r²SCAN+rVV10 run on hydroxylated α-cristobalite SiO2(101) (single silanols, 4.9 OH/nm²), band of the antisymmetric N-C stretch of CH3 bonded to N (mixed with the rock of CH3 bonded to N; the lower in wavenumber of 2 such; one mode per cell) at the reacting site after the step O-Mo(NMe2)3* → O-MoH(NMe2)2* + MeN=CH2 (earlier: Mo(NMe2)4 binds at O-H and loses NMe2 as HNMe2), lateral cell size 1.6 nm² (remark: the product may have lower forms) finished: mean length of the bonds involved in the stretch = 1.461 Å, axial component of the bond's Cartesian interatomic force constant = 17.7 eV/Å², assigned motion's contribution to the vibrational band = 45 %